Simulation summary

Compound & Functional & Remark & Result & measured \\
\hline
junction between MgxZn1−xO (x = 0.1875) and CdxZn1−xO (x = 0.25), (0001) orientation, at the in-plane lattice constant of Cd0.25Zn0.75O & HSE06 with spin–orbit coupling & - & conduction band offset ΔEc (positive if lower in Mg0.1875Zn0.8125O) -0.716 eV; theoretical bandgap of Mg0.1875Zn0.8125O 2.867 eV; theoretical bandgap of Cd0.25Zn0.75O 1.906 eV & - \\
junction between ZnO and MgxZn1−xO (x = 0.1875), (10−10) orientation, at the in-plane lattice constant of ZnO & HSE06 with spin–orbit coupling & - & conduction band offset ΔEc (positive if lower in ZnO) 0.232 eV; theoretical bandgap of ZnO 2.471 eV; theoretical bandgap of Mg0.1875Zn0.8125O 2.844 eV & - \\
junction between GaSb and InP1−xSbx (x = 0.4375), (001) orientation, at the in-plane lattice constant of GaSb & HSE06 with spin–orbit coupling & - & conduction band offset ΔEc (positive if lower in GaSb) -0.413 eV; valence band offset ΔEv (positive if lower in InP0.5625Sb0.4375) 0.337 eV; theoretical bandgap of GaSb 0.589 eV; theoretical bandgap of InP0.5625Sb0.4375 0.513 eV & - \\
junction between Si1−xGex (x = 0.46875) and Ge, (001) orientation, at the in-plane lattice constant of Si & HSE06 with spin–orbit coupling & - & conduction band offset ΔEc (positive if lower in Si0.53125Ge0.46875) 0.229 eV; valence band offset ΔEv (positive if lower in Ge) -0.573 eV; theoretical bandgap of Si0.53125Ge0.46875 0.799 eV; theoretical bandgap of Ge 0.455 eV & - \\
junction between Si and Si1−xGex (x = 0.53125), (001) orientation, at the in-plane lattice constant of Si0.75Ge0.25 & HSE06 with spin–orbit coupling & - & conduction band offset ΔEc (positive if lower in Si) 0.344 eV; valence band offset ΔEv (positive if lower in Si0.46875Ge0.53125) -0.426 eV; theoretical bandgap of Si 0.961 eV; theoretical bandgap of Si0.46875Ge0.53125 0.879 eV & - \\
In0.1875Al0.8125As0.0625P0.9375/In0.125Ga0.875As0.375P0.625 on GaAs0.375P0.625(001) & HSE06 with spin–orbit coupling & - & conduction band offset ΔEc (positive if lower in In0.1875Al0.8125As0.0625P0.9375) 0.455 eV; valence band offset ΔEv (positive if lower in In0.125Ga0.875As0.375P0.625) -0.654 eV; theoretical bandgap of In0.1875Al0.8125As0.0625P0.9375 2.143 eV; theoretical bandgap of In0.125Ga0.875As0.375P0.625 1.943 eV & - \\
junction between In0.6875Al0.3125As0.25P0.75 and InxGa1−xP (x = 0.9375), (001) orientation, at the in-plane lattice constant of InP & HSE06 with spin–orbit coupling & - & conduction band offset ΔEc (positive if lower in In0.6875Al0.3125As0.25P0.75) -0.300 eV; valence band offset ΔEv (positive if lower in In0.9375Ga0.0625P) 0.022 eV; theoretical bandgap of In0.6875Al0.3125As0.25P0.75 1.644 eV; theoretical bandgap of In0.9375Ga0.0625P 1.365 eV & - \\
junction between Ge1−xSnx (x = 0.125) and AlAs1−xSbx (x = 0.25), (110) orientation, at the in-plane lattice constant of Ge & HSE06 with spin–orbit coupling & this method failed a lab check: barrier for electrons & conduction band offset ΔEc (positive if lower in Ge0.875Sn0.125) -0.011 eV & - \\
junction between InxAl1−xP (x = 0.8125) and In0.875Ga0.125As0.25P0.75, (001) orientation, at the in-plane lattice constant of InP & HSE06 with spin–orbit coupling & - & conduction band offset ΔEc (positive if lower in In0.8125Al0.1875P) -0.361 eV; valence band offset ΔEv (positive if lower in In0.875Ga0.125As0.25P0.75) -0.181 eV; theoretical bandgap of In0.8125Al0.1875P 1.676 eV; theoretical bandgap of In0.875Ga0.125As0.25P0.75 1.134 eV & - \\
junction between GaSb and Cd0.0625Mg0.9375S0.5Te0.5, (110) orientation, at the in-plane lattice constant of GaSb & HSE06 with spin–orbit coupling & this method failed a lab check: barrier for electrons & conduction band offset ΔEc (positive if lower in GaSb) 0.377 eV & - \\
LaScO3/K0.5Na0.5TaO3 on LaScO3(001) & a dielectric-dependent hybrid with spin–orbit coupling & this method failed a lab check: barrier for electrons & conduction band offset ΔEc (positive if lower in LaScO3) -2.407 eV & - \\
junction between In0.5Al0.125Ga0.375Sb and InSb, (001) orientation, at the in-plane lattice constant of InAs0.3125Sb0.6875 & HSE06 with spin–orbit coupling & - & conduction band offset ΔEc (positive if lower in In0.5Al0.125Ga0.375Sb) -0.060 eV; valence band offset ΔEv (positive if lower in InSb) -0.107 eV; theoretical bandgap of In0.5Al0.125Ga0.375Sb 0.277 eV; theoretical bandgap of InSb 0.111 eV & - \\
junction between AlxGa1−xAs (x = 0.1875) and Ge, (110) orientation, at the in-plane lattice constant of Ge & HSE06 with spin–orbit coupling & this method failed a lab check: barrier for electrons & conduction band offset ΔEc (positive if lower in Al0.1875Ga0.8125As) -0.099 eV & - \\
junction between InAs and InxAl1−xSb (x = 0.1875), (110) orientation, at the in-plane lattice constant of InAs & HSE06 with spin–orbit coupling & - & conduction band offset ΔEc (positive if lower in InAs) 1.230 eV; valence band offset ΔEv (positive if lower in In0.1875Al0.8125Sb) -0.424 eV; theoretical bandgap of InAs 0.300 eV; theoretical bandgap of In0.1875Al0.8125Sb 1.106 eV & - \\
junction between In0.25Al0.75As0.1875P0.8125 and AlAs0.75P0.0625Sb0.1875, (001) orientation, at the in-plane lattice constant of GaAs & HSE06 with spin–orbit coupling & - & conduction band offset ΔEc (positive if lower in In0.25Al0.75As0.1875P0.8125) 0.028 eV; valence band offset ΔEv (positive if lower in AlAs0.75P0.0625Sb0.1875) -0.553 eV; theoretical bandgap of In0.25Al0.75As0.1875P0.8125 2.043 eV; theoretical bandgap of AlAs0.75P0.0625Sb0.1875 1.518 eV & - \\
junction between BaxSr1−xTiO3 (x = 0.5) and BaxPb1−xTiO3 (x = 0.5), (001) orientation, at the in-plane lattice constant of Ba0.5Pb0.5TiO3 & a dielectric-dependent hybrid with spin–orbit coupling & this method failed a lab check: barrier for electrons & conduction band offset ΔEc (positive if lower in Ba0.5Sr0.5TiO3) -0.054 eV & - \\
junction between InP and In0.75Ga0.25As0.25P0.75, (001) orientation, at the in-plane lattice constant of InP & HSE06 with spin–orbit coupling & - & conduction band offset ΔEc (positive if lower in InP) -0.071 eV; valence band offset ΔEv (positive if lower in In0.75Ga0.25As0.25P0.75) -0.175 eV; theoretical bandgap of InP 1.384 eV; theoretical bandgap of In0.75Ga0.25As0.25P0.75 1.138 eV & - \\
junction between Ge and Si, (001) orientation, at the in-plane lattice constant of Si0.21875Ge0.78125 & HSE06 with spin–orbit coupling & - & conduction band offset ΔEc (positive if lower in Ge) -0.734 eV; valence band offset ΔEv (positive if lower in Si) 0.635 eV; theoretical bandgap of Ge 0.708 eV; theoretical bandgap of Si 0.610 eV & the interface of Ge with Si (amorphous): conduction band offset = 0.5 eV (Si's edge is the higher, film, a-Si/a-Ge, from optical gaps and measured zero valence offset); the interface of Si with Ge: valence band offset = 0.21 eV (in size, capacitance-voltage) \\
junction between InxGa1−xAs (x = 0.375) and AlAs1−xSbx (x = 0.625), (001) orientation, at the in-plane lattice constant of InP & HSE06 with spin–orbit coupling & - & conduction band offset ΔEc (positive if lower in In0.375Ga0.625As) 0.881 eV; valence band offset ΔEv (positive if lower in AlAs0.375Sb0.625) -0.069 eV; theoretical bandgap of In0.375Ga0.625As 0.602 eV; theoretical bandgap of AlAs0.375Sb0.625 1.414 eV & - \\
junction between In0.3125Al0.6875As0.375Sb0.625 and InxAl1−xAs (x = 0.875), (001) orientation, at the in-plane lattice constant of GaSb & HSE06 with spin–orbit coupling & - & conduction band offset ΔEc (positive if lower in In0.3125Al0.6875As0.375Sb0.625) -1.018 eV; valence band offset ΔEv (positive if lower in In0.875Al0.125As) 0.174 eV; theoretical bandgap of In0.3125Al0.6875As0.375Sb0.625 1.292 eV; theoretical bandgap of In0.875Al0.125As 0.448 eV & - \\
Al0.25Ga0.75N/Al0.4375Ga0.5625N on GaN(0001) & HSE06 with spin–orbit coupling & - & conduction band offset ΔEc (positive if lower in Al0.25Ga0.75N) 0.236 eV; theoretical bandgap of Al0.25Ga0.75N 3.683 eV; theoretical bandgap of Al0.4375Ga0.5625N 4.003 eV & - \\
junction between Al0.1875Ga0.8125As0.8125P0.1875 and ZnSe, (110) orientation, at the in-plane lattice constant of Ge & HSE06 with spin–orbit coupling & this method failed a lab check: barrier for electrons & conduction band offset ΔEc (positive if lower in Al0.1875Ga0.8125As0.8125P0.1875) -0.167 eV & - \\
junction between InxAl1−xAs (x = 0.5625) and AlAs1−xSbx (x = 0.5625), (001) orientation, at the in-plane lattice constant of In0.5625Al0.4375As & HSE06 with spin–orbit coupling & - & conduction band offset ΔEc (positive if lower in In0.5625Al0.4375As) 0.508 eV; valence band offset ΔEv (positive if lower in AlAs0.4375Sb0.5625) -0.285 eV; theoretical bandgap of In0.5625Al0.4375As 1.286 eV; theoretical bandgap of AlAs0.4375Sb0.5625 1.509 eV & - \\
junction between β-(AlxGa1−x)2O3 (x = 0.75) and β-Ga2O3, (010) orientation, at the in-plane lattice constant of β-Al0.5Ga1.5O3 & a dielectric-dependent hybrid with spin–orbit coupling & - & conduction band offset ΔEc (positive if lower in β-Al1.5Ga0.5O3) -1.490 eV; theoretical bandgap of β-Al1.5Ga0.5O3 6.785 eV; theoretical bandgap of β-Ga2O3 5.159 eV & - \\
junction between InAs1−xPx (x = 0.625) and InxAl1−xAs (x = 0.8125), (001) orientation, at the in-plane lattice constant of InP & HSE06 with spin–orbit coupling & - & conduction band offset ΔEc (positive if lower in InAs0.375P0.625) -0.026 eV; valence band offset ΔEv (positive if lower in In0.8125Al0.1875As) -0.178 eV; theoretical bandgap of InAs0.375P0.625 0.956 eV; theoretical bandgap of In0.8125Al0.1875As 0.751 eV & - \\
junction between β-(AlxGa1−x)2O3 (x = 0.25) and β-Al0.25In0.25Ga1.5O3, (−201) orientation, at the in-plane lattice constant of β-Al0.25In0.25Ga1.5O3 & a dielectric-dependent hybrid with spin–orbit coupling & - & conduction band offset ΔEc (positive if lower in β-Al0.5Ga1.5O3) -0.217 eV; theoretical bandgap of β-Al0.5Ga1.5O3 5.219 eV; theoretical bandgap of β-Al0.25In0.25Ga1.5O3 4.949 eV & - \\
In0.1875Al0.8125As0.1875P0.8125/MgS0.875Te0.125 on MgS(110) & HSE06 with spin–orbit coupling & this method failed a lab check: barrier for electrons & conduction band offset ΔEc (positive if lower in In0.1875Al0.8125As0.1875P0.8125) 0.317 eV & - \\
junction between Si1−xGex (x = 0.40625) and Si1−xGex (x = 0.53125), (001) orientation, at the in-plane lattice constant of Si0.78125Ge0.21875 & HSE06 with spin–orbit coupling & - & conduction band offset ΔEc (positive if lower in Si0.59375Ge0.40625) 0.051 eV; valence band offset ΔEv (positive if lower in Si0.46875Ge0.53125) -0.124 eV; theoretical bandgap of Si0.59375Ge0.40625 0.939 eV; theoretical bandgap of Si0.46875Ge0.53125 0.866 eV & - \\
In0.9375Ga0.0625P/In0.8125Ga0.1875As0.0625P0.9375 on InP(001) & HSE06 with spin–orbit coupling & - & conduction band offset ΔEc (positive if lower in In0.9375Ga0.0625P) 0.025 eV; valence band offset ΔEv (positive if lower in In0.8125Ga0.1875As0.0625P0.9375) -0.072 eV; theoretical bandgap of In0.9375Ga0.0625P 1.365 eV; theoretical bandgap of In0.8125Ga0.1875As0.0625P0.9375 1.317 eV & - \\
junction between Al0.5625Ga0.4375As0.5Sb0.5 and In0.125Al0.1875Ga0.6875As0.5625Sb0.4375, (001) orientation, at the in-plane lattice constant of InP & HSE06 with spin–orbit coupling & - & conduction band offset ΔEc (positive if lower in Al0.5625Ga0.4375As0.5Sb0.5) -0.485 eV; valence band offset ΔEv (positive if lower in In0.125Al0.1875Ga0.6875As0.5625Sb0.4375) -0.185 eV; theoretical bandgap of Al0.5625Ga0.4375As0.5Sb0.5 1.529 eV; theoretical bandgap of In0.125Al0.1875Ga0.6875As0.5625Sb0.4375 0.858 eV & - \\
junction between AlAs1−xSbx (x = 0.125) and GaP1−xSbx (x = 0.125), (001) orientation, at the in-plane lattice constant of GaAs & HSE06 with spin–orbit coupling & - & conduction band offset ΔEc (positive if lower in AlAs0.875Sb0.125) 0.093 eV; valence band offset ΔEv (positive if lower in GaP0.875Sb0.125) -0.215 eV; theoretical bandgap of AlAs0.875Sb0.125 1.624 eV; theoretical bandgap of GaP0.875Sb0.125 1.502 eV & - \\
junction between MgxZn1−xO (x = 0.25) and ZnO, (0001) orientation, at the in-plane lattice constant of In0.3125Ga0.6875N & HSE06 with spin–orbit coupling & - & conduction band offset ΔEc (positive if lower in Mg0.25Zn0.75O) -0.361 eV; theoretical bandgap of Mg0.25Zn0.75O 3.040 eV; theoretical bandgap of ZnO 2.476 eV & - \\